First-principles data

[DFT (r2SCAN)] ZnSn5O6 (space group Pm), ultrathin sheet, 2-layer slab: effective mass of electrons = 0.63 mₑ
[r²SCAN+D3(BJ)] PtPBr (space group P3m1), C substituting for P, 1 in 9: density of states within about 0.4 eV of the Fermi energy = 0.185 states/eV per atom
[hybrid DFT (HSE06)] In3PAsSb (space group Imm2), (100) face, 4.4 Å thin film: ionization potential (IP) = 5.15 eV
[DFT-PBE] In2PSb (space group R-3m), (11-20) surface, 6.0 Å film: E_surf = 0.49 J/m2
[DFT-PBEsol] spinel MgGa2O4 (space group Fd-3m), neutral H interstitial, 28-atom cell, from the pure elements (remark: doubtful: it includes the strain energy of another functional's geometry): formation enthalpy = 2.89 eV
[DFT (LDA)] NaCl-type NaI, neutral interstitial H (H_i), 32-site supercell: total spin magnetic moment of the cell = 1 μ_B, highest spin moment of any atom = 0.503 μ_B
[DFT-PBE] GeSi3 (space group P3m1), (11-20) surface, 3.9 Å film, hydrogen-capped: CBM depth below vacuum = 2.72 eV
[SevenNet-l3i5 (machine-learned potential)] 2H-SiGe, (11-20) face, H-passivated thin film, t = 5.9 Å: surface energy referenced to the bulk and molecular H2 = 0.261 J/m2